At the harmonic transition-state theory on RPBE//rev-vdW-DF2 level, SiHCl2* dissociation to SiHCl* + Cl* at the (321) surface of molybdenum shows a 200 °C forward rate constant, log10(k/s⁻¹) of 12.2, a 300 °C forward rate constant, log10(k/s⁻¹) of 12.3, a 400 °C forward rate constant, log10(k/s⁻¹) of 12.4 and a log10 of the reverse reaction rate per site in s⁻¹ at unit coverages and 300 °C of 1.1. At the harmonic transition-state theory on rev-vdW-DF2 level, the reaction Ru(C2H5)Cp(CO)2* + O* → Ru(cyclo[CCHCHCHCH])(C2H5)(CO)2* + OH* on Ru(10-11) (remark: this method missed its lab check on barriers; a lower minimum lies just before the saddle) shows a log10 of the forward rate constant in s⁻¹ at 200 °C, per site at unit coverages of 7.4, a log10 of the forward rate constant in s⁻¹ at 300 °C, per site at unit coverages of 8.4 and a log10 of the forward rate constant in s⁻¹ at 400 °C, per site at unit coverages of 9.1.